| Crystal | Symmetry | System | Theory | ⁶⁹Ga quadrupole coupling constant [MHz] | η_Q | Spin-up minus spin-down electron count in the atom's Voronoi cell [electrons] | Site-projected net spin of s character (PAW sphere) [electrons] | p contribution to the site's PAW-sphere spin magnetisation [electrons] | d-projected spin magnetization within the atom's PAW sphere [electrons] |
|---|---|---|---|---|---|---|---|---|---|
| wurtzite GaN | P6₃mc | (O_N + Li_Ga) complex, charge 0, spin 1/2, about Cs symmetry, nucleus: Ga with 4 N at 1.92 to 1.96 Å, 1.94 Å from the atom with the most spin, mean of 2 alike | HSE06 hybrid DFT | 15.7 | 0.36 | -0.006 | -0.005 | -0.011 | 0.008 |